Calculations on the (100) LaZn4 surface [Cmcm] (film thickness 9.4 Å) with DFT-HSE06 yield a vacuum work function of 3.80 eV.
With vdW-DF2, we obtain for the (001) CaPdIn2 surface [Cmcm] (film thickness 11.6 Å) a vacuum work function of 4.02 eV.
Calculations on the (001) Ta4In surface [I4/m] (film thickness 5.2 Å) with r2SCAN+SOC yield a vacuum work function of 3.69 eV.
With DFT-HSE06, we obtain for the (311) NiSi2 surface [Fm-3m] (film thickness 19.5 Å) a vacuum work function of 4.97 eV. Experimentally, NiSi2 (Fm-3m) has a work function of 5.03 eV.